Calculated properties

hafnium trisulfide (Cmcm, orthorhombic), Se_S center, Wyckoff position 8g (0.2, 0.91, 0.25), chemical potential limit giving the lowest defect formation energy / r2SCAN+rVV10 with HSE06 band edges / formation energy with Fermi level at valence band top (charge 0): 0.14 eV / formation energy with Fermi level at valence band top (charge -1): 1.93 eV / formation energy with Fermi level at valence band top (charge -2): 3.48 eV